Compound & Space group & Functional & Average electron effective mass [m_e] \\
\hline
BaCaScTaO$_{6}$ & F$\bar{4}$3m & r2SCAN meta-GGA & 0.58 \\